DFT results

| crystal | symmetry | case | method | remark | result |
|---|---|---|---|---|---|
| TlBaPbBiAsF5 | R3m | - | rev-vdW-DF2 | - | calculated VBM–CBM gap 0.52 eV |
| orthorhombic perovskite lanthanum manganite | - | - | HSE | with a line 83% as strong at 500 cm⁻¹ | HSE06 Raman shift of the most intense line above 50 cm⁻¹ 618 cm-1 |
| SrLa2C6 | P2_1/c | temperature: 900, bands: hse06, carriers: electrons, doping: 19 | perturbation theory (r2SCAN) | - | AMSET input high-frequency relative permittivity 8.0 |
| BiZr2O2 | I4/mmm | - | r²SCAN | - | ΔH_f -2.37 eV atom⁻¹ |